First-principles data

rev-vdW-DF2//r2SCAN+rVV10 gives the reaction Ru(EtCp)2 → C14H17Ru* + H* (by C-H scission; Ru(EtCp)2 = bis(ethylcyclopentadienyl)ruthenium) on bare Ru(10-10) (0.92 nm² cell) (remark: not checked against measurements; its electronic state is in doubt; r2SCAN+rVV10's magnetism here may be an artefact) a ΔEr for forming the adsorbed products from the non-interacting reactants of -3.90 eV.

transition-state theory on optB88-vdW//r2SCAN+rVV10 predicts that the reaction MoF5* + H2 → MoHF4* + HF on a-MoO3:OH (4.1 nm⁻², Mo native-oxide model) after MoF6 chemisorption, O-H* + MoF6 → O-MoF5* + HF (1.46 nm² supercell, gas pressure 10 Pa) (remark: not checked against measurements; from a constrained structure, not a true saddle; one patch of a glass that a learned potential made; the precursor's own reaction is doubtful; with estimated vibrations) has an Arrhenius activation energy at 250 °C, relative to the adsorbed state of 1.61 eV, a log10 of the rate constant from the adsorbed state in s⁻¹ at 250 °C of -4.0 and a log10 of the reactive sticking coefficient at 250 °C of -16.3.

transition-state theory on HSE06-D3(BJ)//r2SCAN+rVV10 gives bis(ethylcyclopentadienyl)ruthenium adsorbed on a full inhibitor layer of (tert-butyl)(dimethylamino)dimethylsilane (bound by SiMe2(tBu)(NMe2) + H* → SiC6H15* + C2H7N; 2.1 per nm²) on amorphous SiO2 with 4.1 OH/nm² (cell footprint 1.45 nm²) (remark: not checked against measurements; one patch of a glass that a learned potential made; the slab has a lower form; with estimated vibrations) an Arrhenius E_des for intact molecular desorption at 250 °C of 0.78 eV, a log10 of the first-order rate constant for molecular desorption in s⁻¹ at 150 °C of 9.0, a log10 of the first-order rate constant for molecular desorption in s⁻¹ at 250 °C of 10.8 and a log10 of the first-order rate constant for molecular desorption in s⁻¹ at 350 °C of 12.0.

transition-state theory on optB88-vdW//r2SCAN+rVV10 (no better than guessing on published processes) predicts that the initial uptake of SiCl4 with no inhibitor on bare Si(100), with buckled dimers (p(2×2)) versus amorphous Si3N4 with 4.3 NH2 and 4.3 NH per nm² (partial pressure of the precursor: 10 Pa) (remark: r2SCAN+rVV10 missed its lab check on sticking probabilities; first steps on ideal surfaces, not a film's selectivity; one patch of a glass that a learned potential made; the slab has a lower form; this approach missed its lab check on selectivity; uptake on Si3N4 may be too low; uptake on bare Si may be too low) has a log10[r_uptake(bare Si)/r_uptake(Si3N4)] at 400 °C of -0.2, a log10[r_uptake(bare Si)/r_uptake(Si3N4)] at 500 °C of -0.2 and a log10[r_uptake(bare Si)/r_uptake(Si3N4)] at 600 °C of -0.8.

optB88-vdW//r2SCAN+rVV10 gives the reaction Mo(CO)6 → Mo(CO)5* + CO* at a full inhibitor layer of butanoic acid (bound by nPrCOOH → C4H7O2* + ½ H2; 5.6 per nm²), less one molecule per cell, on bare TiN(100) surface (cell footprint 1.78 nm²) (remark: not checked against measurements; from a constrained structure, not a true saddle) a transition-state energy referenced to the reactants at infinite separation of 1.10 eV, an ETS − EIS, with the adsorbed state as initial state (IS) of 1.65 eV and a transition-state energy difference between the inhibited and uninhibited surfaces (inhibited − uninhibited, each at its best site) of 1.92 eV.

r2SCAN+rVV10 gives the reaction Ru(tmm)(CO)3 → Ru(tmm)(CO)2* + CO* (Ru(tmm)(CO)3 = tricarbonyl(trimethylenemethane)ruthenium) at a full inhibitor layer of aniline (bound by aniline → C6H6N* + ½ H2; 3.7 per nm²), less one molecule per cell, on clean Cu(110) (cell footprint 1.08 nm²) (remark: not checked against measurements; the inhibitors move aside, over an unknown barrier) a ΔEr for forming the adsorbed products from the non-interacting reactants of -0.56 eV.

r2SCAN+rVV10 gives H2 adsorbed on Si(100)-(2×1), with one H on each dimer atom, carrying the product of Mo(C6H6)2 → Mo(C6H6)* + C6H6 (cell footprint 1.18 nm²) (remark: not checked against measurements; a bond of the adsorbed molecule is much longer than in the gas; the precursor's own reaction is doubtful) a molecular adsorption energy (negative if bound) of -0.78 eV.

transition-state theory on HSE06-D3(BJ)//r2SCAN+rVV10 predicts that the reaction Ge-H* + RuCp2 → Ge-Ru(C5H5)* + CpH (RuCp2 = bis(cyclopentadienyl)ruthenium) on hydrogen-passivated Si0.5Ge0.5(100)-(2×1) surface with a single H on every dimer atom (1.22 nm² supercell, gas pressure 10 Pa) (remark: r2SCAN+rVV10 missed its lab check on sticking probabilities; one random arrangement of the alloy; with estimated vibrations) has a log10(r_net / s⁻¹) per site at 150 °C, competing reactions neglected of -18.9, a log10(r_net / s⁻¹) per site at 250 °C, competing reactions neglected of -14.4, a log10(r_net / s⁻¹) per site at 350 °C, competing reactions neglected of -11.4 and a log10(r_net / s⁻¹) per site at 450 °C, competing reactions neglected of -9.2.

HSE06-D3(BJ)//r2SCAN+rVV10 predicts that the reaction HfCl4 → HfCl3* + Cl* at a full inhibitor layer of benzoic acid (bound by PhCOOH + OH* → C7H5O2* + H2O; 5.0 per nm²) on amorphous HfO2 with 6.7 OH/nm² (cell footprint 1.19 nm²) (remark: not checked against measurements; a higher saddle may lie on the way; one patch of a glass that a learned potential made) has a transition-state energy referenced to the reactants at infinite separation of 2.02 eV, an ETS − EIS, with the adsorbed state as initial state (IS) of 2.56 eV and a transition-state energy difference between the inhibited and uninhibited surfaces (inhibited − uninhibited, each at its best site) of 4.39 eV.

r2SCAN+rVV10 gives MoCl5 adsorbed on a full inhibitor layer of (dimethylamino)trimethylsilane (bound by SiMe3(NMe2) → SiC5H14N* + ½ H2; 1.9 per nm²) on clean Ir(111) (cell footprint 1.59 nm²) (remark: it binds more strongly between the inhibitors; the adsorbed precursor is ionized, so this holds only at about one per cell) a shortest Cl–Ir distance between the molecule and the surface (Cl in the molecule, Ir in the surface) of 3.36 angstrom, a height of the precursor Mo atom above the topmost heavy atom of the undisturbed layer of 0.3 angstrom and a net Bader charge on the adsorbed molecule of -0.87 e.

optB88-vdW//r2SCAN+rVV10 predicts that HfI4 adsorbed on a full inhibitor layer of butanethiol (bound by BuSH → C4H9S* + ½ H2; 6.1 per nm²) on clean W(110) (cell footprint 1.48 nm²) (remark: not checked against measurements) has a molecular adsorption energy (negative if bound) of -0.58 eV.

transition-state theory on optB88-vdW//r2SCAN+rVV10 gives the reaction Ru(EtCp)(NC4H4) → Ru(EtCp)* + NC4H4* (Ru(EtCp)(NC4H4) = (ethylcyclopentadienyl)(pyrrolyl)ruthenium) on bare Co(0001) (0.84 nm² cell, gas at 10 Pa) (remark: r2SCAN+rVV10 missed its lab check on sticking probabilities; crowded by its periodic images; from a constrained structure, not a true saddle; the adsorbed molecule has a nearly broken bond; with estimated vibrations) a log10 of the rate constant from the adsorbed state in s⁻¹ at 250 °C of 5.2.

transition-state theory on r2SCAN+rVV10 gives the reaction C2F3O* + H2 → C2HF3O + H* at a full inhibitor layer of CF3COOH (bound by CF3COOH → C2OF3* + O* + ½ H2; 3.9 per nm²) on bare Mo(110) (1.54 nm² cell, gas at 10 Pa) (remark: this method missed its lab check on layers' densities and losses; a lower path may exist; the loss may only thin the layer) a log10(r_net / s⁻¹) per site at 150 °C, competing reactions neglected of -9.1, a log10(r_net / s⁻¹) per site at 250 °C, competing reactions neglected of -5.7, a log10(r_net / s⁻¹) per site at 350 °C, competing reactions neglected of -3.5 and a log10(r_net / s⁻¹) per site at 450 °C, competing reactions neglected of -2.0.

HSE06-D3(BJ)//r2SCAN+rVV10 gives H2 adsorbed on a full inhibitor layer of ethanol (bound by EtOH + OH* → C2H5O* + H2O; 5.7 per nm²) on native oxide of Co metal (wurtzite CoO(0001) model, 5.7 bridging OH groups per nm²) (cell footprint 1.40 nm²) (remark: r2SCAN+rVV10 missed its lab check on layers' densities and losses; includes a rearrangement of the surface; the reference surface relaxed to a lower form) a molecular adsorption energy (negative if bound) of -0.10 eV.

HSE06-D3(BJ)//r2SCAN+rVV10 predicts that MoCl5 adsorbed on a full inhibitor layer of phenylphosphonic acid (bound by PhPO3H2 + OH* → PC6H6O3* + H2O; 3.6 per nm²), less one molecule per cell, on amorphous Al2O3 with 7.2 OH/nm² (cell footprint 1.11 nm²) (remark: not checked against measurements; one patch of a glass that a learned potential made; the reference layer relaxed to a lower form; the slab has a lower form) has a molecular adsorption energy (negative if bound) of -1.26 eV.

transition-state theory on r2SCAN+rVV10 gives the reaction [C5H7O2]* + Mo(C6H6)2 → [C5H7O2]Mo(C6H6)* + C6H6 at a full inhibitor layer of acetylacetone (enol) (bound by Hacac + NH2* → C5H7O2* + NH3; 3.4 per nm²) on a-Si3N4 with 4.3 NH2/nm² and 4.3 NH/nm² (1.16 nm² supercell, gas pressure 10 Pa) (remark: not checked against measurements; from a constrained structure, not a true saddle; its edge-sharing tetrahedra may be unusually reactive; one patch of a glass that a learned potential made; the slab has a lower form; the top may be a constrained point on the way into the layer; with estimated vibrations) an Arrhenius activation energy at 250 °C, relative to the adsorbed state of 1.70 eV, a lg(A/s⁻¹) for the forward reaction of the adsorbed reactant, T = 250 °C of 12.2 and a log10 of the rate constant from the adsorbed state in s⁻¹ at 250 °C of -4.1.

transition-state theory on optB88-vdW//r2SCAN+rVV10 gives the reaction RuO3(OH)* + H2 → RuHO2(OH)2* on disordered RuO2 layer on Ru(0001), with 3.8 OH per nm² (a model of ruthenium's native oxide), carrying the product of O-H* + RuO4 → O-RuO3(OH)* (1.57 nm² supercell, gas pressure 10 Pa) (remark: not checked against measurements; its electronic state is in doubt; one patch of a glass that a learned potential made; the product can fall back, so it assumes a further step that takes 1 s; the reference surface relaxed to a lower form; the surface rearranged as it relaxed; with estimated vibrations) a log10(r_net / s⁻¹) per site at 150 °C, competing reactions neglected of -10.0, a log10(r_net / s⁻¹) per site at 250 °C, competing reactions neglected of -9.3, a log10(r_net / s⁻¹) per site at 350 °C, competing reactions neglected of -9.4 and a log10(r_net / s⁻¹) per site at 450 °C, competing reactions neglected of -9.5.

HSE06-D3(BJ)//r2SCAN+rVV10 gives the reaction O-H* + Ru(EtCp)2 → O-Ru(EtCp)* + EtCpH (Ru(EtCp)2 = bis(ethylcyclopentadienyl)ruthenium) at a full inhibitor layer of (dimethylamino)trimethylsilane (bound by SiMe3(NMe2) + H* → SiC3H9* + C2H7N; 2.5 per nm²), less one molecule per cell, on amorphous Si2N2O (1.7 NH2/nm², 3.4 OH/nm², 3.4 NH/nm²) (cell footprint 1.18 nm²) (remark: not checked against measurements; its edge-sharing tetrahedra may be unusually reactive; one patch of a glass that a learned potential made; the slab has a lower form) a transition-state energy referenced to the reactants at infinite separation of 2.17 eV, an ETS − EIS, with the adsorbed state as initial state (IS) of 2.98 eV, a transition-state energy difference between the inhibited and uninhibited surfaces (inhibited − uninhibited, each at its best site) of 0.87 eV, a ΔEr for forming the adsorbed products from the non-interacting reactants of 1.56 eV and a net reaction energy with reactants and products at infinite separation of 2.06 eV.

transition-state theory on HSE06-D3(BJ)//r2SCAN+rVV10 gives the reaction O-H* + Hf(OtBu)4 → O-Hf(OtBu)3* + tBuOH (Hf(OtBu)4 = tetrakis(tert-butoxo)hafnium) on amorphous InGaZnO4 with 6.9 OH/nm² (2.33 nm² supercell, gas pressure 10 Pa) (remark: r2SCAN+rVV10 missed its lab check on sticking probabilities; one patch of a glass that a learned potential made; the slab has a lower form) a lg(k_rev/s⁻¹), T = 250 °C of 12.9 and a log10 of the reactive sticking coefficient at 250 °C of 0.0.

r2SCAN+rVV10 gives the reaction Hf(OtBu)4 → Hf(OtBu)3* + OtBu* (Hf(OtBu)4 = tetrakis(tert-butoxo)hafnium) on bare NiAl(110) (0.92 nm² cell) (remark: crowded by its periodic images; the saddle may be that of another motion) a q_Bader of the reacting Al atom at the transition state of 1.84 e, a q_Bader of the reacting Hf atom at the transition state of 2.37 e and a q_Bader of the reacting O atom at the transition state of -1.35 e.

transition-state theory on optB88-vdW//r2SCAN+rVV10 predicts that the reaction Ru(cymene)(chd·H)* + H2 → RuH(cymene)* + chd·H2 on amorphous Ta2O5 with 4.7 OH per nm², carrying the product of O-H* + Ru(cymene)(chd) → O-Ru(cymene)(chd·H)* (1.27 nm² cell, gas at 10 Pa) (remark: not checked against measurements; a higher saddle may lie on the way; a lower path may exist; one patch of a glass that a learned potential made; other bonds change too; the saddle may be that of another motion; the slab has a lower form) has an Arrhenius activation energy at 250 °C, relative to the adsorbed state of 1.07 eV, a log10 of the rate constant from the adsorbed state in s⁻¹ at 250 °C of 1.5, a lg(k_rev/s⁻¹), T = 250 °C of 8.3 and a log10 of the reactive sticking coefficient at 250 °C of -11.4.